DFT results

At the ωB97M-V//ωB97X-D3(BJ) level, gaseous MoFCl5 (name: pentachlorofluoromolybdenum) shows a Mo 4d contribution to the orbital occupied by the extra electron at the optimized anion geometry of 58 %, a Cl 3p contribution to the orbital occupied by the extra electron at the optimized anion geometry of 39 % and a root-mean-square radius of the excess electron's orbital at the optimized anion geometry of 1.8 angstrom.
According to PBEsol, Cu self-diffusion along the Σ13 (431)[-111] symmetric tilt grain boundary in fcc Cu (remark: the same calculation in r2SCAN missed its lab check) has an E_f(V_Cu) of 0.18 eV and an energy required to form a Cu self-interstitial of 0.14 eV.
At the PBE0-D3(BJ) level, gaseous Ga(acac)3 (acac: acetylacetonato) shows a closest Ga-O separation between the central atom and its ligands of 1.957 angstrom, a longest center-to-ligand Ga-O distance of 1.960 angstrom, a q(Ga) of the central atom, IAO of 1.18 e and a net Bader charge on the Ga center of 2.09 e.
At the HSE06 on r2SCAN geometries level, a Zn atom (bonded to 4 O; 2.90 Å from the defect) at an O vacancy holding one H (charge +1; as H on metal; the missing O was bonded to 2 In and 1 Zn; nearest metals In at 2.0 Å, In at 2.1 Å, Zn at 2.2 Å, Zn at 3.1 Å and Ga at 3.2 Å) in low-density a-InGaZnO4 (ρ = 5.24 g/cm³) (remark: such values missed their lab check; a learned potential made the glass) shows a ⁶⁷Zn quadrupolar coupling constant C_Q of 26.4 MHz.
According to transition-state theory on r2SCAN+rVV10, the reaction O-H* + MoO2Cl2 → O-MoO2Cl* + HCl at a full inhibitor layer of 1,2-ethanedithiol (bound by ethanedithiol + OH* → C2H5S2* + H2O; 2.7 per nm²) on amorphous Al2O3 surface with an OH density of 7.2 nm⁻² (lateral cell area 1.11 nm², under 10 Pa of gas) (remark: not checked against measurements; one patch of a glass that a learned potential made; the slab has a lower form; with estimated vibrations) has a base-10 logarithm of the Arrhenius A factor for reaction from the adsorbed precursor state in s⁻¹ at 400 °C of 13.2 and a log10 of the rate constant from the adsorbed state in s⁻¹ at 400 °C of 0.9.
According to scalar-relativistic PBE0, an isolated pair of neutral Fe and Ba atoms (lowest electronic state found, relative to the separate atoms) (remark: not checked against measurements) has an interatomic potential energy U(r) at r = 2.2 Å of 0.135 eV.
According to HSE06, D022 Al3Ta in I4/mmm (D022 structure) (remark: not checked against measurements) has a specific Sharvin conductance, (001) plane of 0.0970 ×10¹⁵ S/m², a specific Sharvin conductance, (100) plane of 0.102 ×10¹⁵ S/m², a specific Sharvin conductance, (110) plane of 0.0998 ×10¹⁵ S/m², a specific Sharvin conductance, (101) plane of 0.105 ×10¹⁵ S/m², a specific Sharvin conductance, (111) plane of 0.102 ×10¹⁵ S/m² and a ballistic conductance per area, mean over all planes of 0.105 ×10¹⁵ S/m².
At the harmonic transition-state theory on r2SCAN+rVV10//rev-vdW-DF2 level, the breakup of surface-bound CH3OH into adsorbed CH3 and OH fragments on the (111) face of rhodium already carrying 6.0 CO per square nanometer (slab cell with a surface area of 1.01 nm²) (remark: the same calculation in rev-vdW-DF2 missed its lab check on clean surfaces' barriers; the slab's lower magnetic state isn't used) shows a 200 °C forward rate constant, log10(k/s⁻¹) of -4.3, a 300 °C forward rate constant, log10(k/s⁻¹) of -1.4, a 400 °C forward rate constant, log10(k/s⁻¹) of 0.7, a log10 of the reverse rate coefficient in s⁻¹ per surface site at 300 °C, for unit coverages of the reacting species of -2.1 and a log₁₀ of the reaction probability per gas-surface collision at 300 °C, without blocking by the layer of -7.4.